DFT results

PBE0-D3(BJ) run on gas-phase reaction SiMe3(CH2Ph) → SiMe3 + CH2Ph finished: Si-C distance to the leaving ligand in the reactant = 1.896 Å, total Wiberg-Mayer bond order to the leaving ligand = 0.83, relaxed force constant of the bond that breaks = 257 N/m, Bader charge on the leaving ligand in the reactant = -0.71 e, electronic dissociation energy to unrelaxed fragments = 386 kJ/mol